Calculations on BaAg₂SnSe₄ (Ama2) with r2SCAN+rVV10 shifted to the HSE06 gap yield a zero-frequency electronic refractive index of 2.62, an electronic dielectric constant of 6.89, an index of refraction at 589 nm of 3.09, a long-wavelength Δn of 0.224, a Δn(589 nm) of 0.512 and a direct optical absorption onset E_onset at 1 μm⁻¹ of 1.94 eV.
Calculations on RbSrBr₃ (R3̄) with r2SCAN+rVV10 shifted to the HSE06 gap yield a zero-frequency electronic refractive index of 1.63, an electronic dielectric constant of 2.67, an index of refraction at 589 nm of 1.66, a long-wavelength Δn of 0.003, a Δn(589 nm) of 0.004 and a V-number of 37.
Calculations on La₁₁Mn₃C₁₈ (R3̄) with r2SCAN shifted to the HSE06 gap yield a zero-frequency electronic refractive index of 4.21, an electronic dielectric constant of 17.7, an index of refraction at 589 nm of 4.46, a long-wavelength Δn of 0.823, a Δn(589 nm) of 1.136 and a direct optical absorption onset E_onset at 1 μm⁻¹ of 0.90 eV.
Calculations on C2H8AuBrN4S2 (C2/c) with r2SCAN+rVV10 shifted to the HSE06 gap yield a zero-frequency electronic refractive index of 1.94, an electronic dielectric constant of 3.78, an index of refraction at 589 nm of 2.01, a long-wavelength Δn of 0.280, a Δn(589 nm) of 0.321 and a V-number of 18.